Calculated properties

| formula | space group | method | remark | result |
|---|---|---|---|---|
| SrPdBi | Pnma, orthorhombic | r2SCAN | - | D_calc 8.43 g/cm³; decomposition energy (negative if stable) -22 meV/atom; cohesive energy E_c 3.55 eV per atom; D(E_F) 0.57 per eV per atom |
| CsHfF5 | P4/mmm, tetragonal | r2SCAN | without LO-TO splitting | highest phonon wavenumber at q = 0 (without LO–TO splitting) 604 cm⁻¹ |